{"formula": "Y7ZrW4N16", "sg": "P-1", "xc": "r2SCAN", "ΔE vs. competing phases [meV atom⁻¹]": 22}
{"formula": "BePt4S5", "sg": "P-4m2", "xc": "HSE06", "theoretical smallest direct gap [eV]": 1.83}
{"formula": "Na2LaAlS4", "sg": "I-42m", "xc": "r2SCAN", "total magnetic moment per atom [Bohr magnetons per atom]": 0.00}
{"formula": "Mo2Pt(1 1 1) surface", "sg": "Cmcm", "xc": "r2SCAN", "vacuum work function [eV]": 4.03}
{"formula": "Tl2Ag2HgZn3As4Se12(1 0 -1) surface", "sg": "C2", "xc": "r2SCAN", "surface energy per unit area [J/m^2]": 0.32}
{"formula": "Hf5VC6", "sg": "C2/m", "xc": "r2SCAN", "G [GPa]": 195, "Young's modulus (Y) [GPa]": 465}
{"formula": "GaAlGeSiAs2", "sg": "P3m1", "xc": "an optimally tuned hybrid with spin-orbit coupling", "theoretical Eg [eV]": 1.61}
{"formula": "K2Cd6Te7", "sg": "P42nm", "xc": "r2SCAN+rVV10", "E_form [eV atom⁻¹]": -0.62}
{"formula": "NaTlCl2", "sg": "R-3m", "case": "wavelength: 193, thickness: 2000, diameter: 80, bias: 5, gap: HSE06, bands: semilocal", "xc": "HSE06, with r2SCAN's spin-orbit correction", "theoretical band gap energy Eg of the photodiode material [eV]": 3.65}
{"formula": "HfTa6TeO20", "sg": "P-4m2", "case": "(001) surface", "xc": "r2SCAN", "remark": "may be polar", "surface energy per unit area [J/m^2]": 0.83}
{"formula": "La3Tl", "sg": "Pm-3m", "xc": "r2SCAN+rVV10", "G [GPa]": 22, "Young's modulus (Y) [GPa]": 56}
{"formula": "FeCo3AlSi", "sg": "P3m1", "xc": "r2SCAN", "E_form [eV atom⁻¹]": -0.45}
{"formula": "NiTa2O6", "sg": "P42/mnm", "xc": "r2SCAN+U", "thermal-conductivity-weighted median phonon mean free path Λ50 at 300 K (Boltzmann transport, r2SCAN with Hubbard U) [nm]": 20.1, "Γ_4ph/Γ_total of heat-carrying phonons at 300 K (r2SCAN+U, BTE) [%]": 11.9}
{"formula": "Sc4Zr3NbN8", "sg": "I4/mmm", "xc": "r2SCAN", "total magnetic moment per atom [Bohr magnetons per atom]": 0.00}
{"formula": "ScTiN2", "sg": "R-3m", "xc": "PBEsol", "average volume per atom [Å³ per atom]": 10.1}
{"formula": "AlH2SICl2", "sg": "P21", "xc": "r2SCAN+rVV10", "K0 [GPa]": 9}
{"formula": "Al4SnSb2Se", "sg": "I-42m", "xc": "r2SCAN", "mass per unit volume [g/cc]": 4.04, "ΔE vs. competing phases [meV atom⁻¹]": 69, "crystal binding energy relative to isolated atoms [eV atom⁻¹]": 3.43}
{"formula": "SrCaMg4BiSb3", "sg": "P3m1", "xc": "Meep, on r2SCAN with the gap of HSE06", "pass-axis transmittance of the wire grid at 365 nm [%]": 58}
{"formula": "ZnAl2GeN4", "sg": "P-42m", "case": "temperature: 300, grain: 20", "xc": "r2SCAN", "largest principal value of the r2SCAN BTE lattice thermal conductivity tensor at 300 K [W m⁻¹ K⁻¹]": 93.47, "average lattice thermal conductivity κL at 300 K without isotope scattering (Boltzmann transport equation, r2SCAN) [W m⁻¹ K⁻¹]": 99.77, "four-phonon scattering fraction for heat-carrying modes at 300 K from the Boltzmann transport equation with r2SCAN [%]": 2.6, "MFP below which phonons contribute 50% of κ_lat at 300 K (r²SCAN, BTE) [nm]": 290.6, "κL along a at 300 K (BTE, r2SCAN) [W m⁻¹ K⁻¹]": 93.47, "κph(300 K) parallel to b from the Peierls–Boltzmann equation at the r²SCAN level [W m⁻¹ K⁻¹]": 93.47}
{"formula": "CaAgI3", "sg": "C2/m", "xc": "Meep, on r2SCAN with the gap of HSE06", "wire grid polarizer contrast ratio at 193 nm [dB]": 32.1, "pass-axis transmittance of the wire grid at 193 nm [%]": 29}
{"formula": "In2AsP", "sg": "I-42d", "case": "temperature: 300", "xc": "r2SCAN", "κL,c(300 K) from DFT (r2SCAN) + phonon BTE [W m⁻¹ K⁻¹]": 38.42}
{"formula": "CuPtO2", "sg": "Pmna", "case": "temperature: 300", "xc": "r2SCAN+U", "Γ_4ph/Γ_total of heat-carrying phonons at 300 K (r2SCAN+U, BTE) [%]": 13.7, "thermal-conductivity-weighted median phonon mean free path Λ50 at 300 K (Boltzmann transport, r2SCAN with Hubbard U) [nm]": 200.6, "increase in κL for isotopically pure versus natural material at 300 K in r2SCAN+U [%]": 2.2}
{"formula": "Cs2NaP3O9", "sg": "P213", "case": "(100) surface", "xc": "r2SCAN", "remark": "perhaps lowered by a distortion", "surface energy per unit area [J/m^2]": 0.24}
{"formula": "AgCdAlTeSe2", "sg": "C2221", "xc": "Meep, on r2SCAN with the gap of HSE06", "wire grid polarizer contrast ratio at 248 nm [dB]": 46.2, "pass-axis transmittance of the wire grid at 248 nm [%]": 40}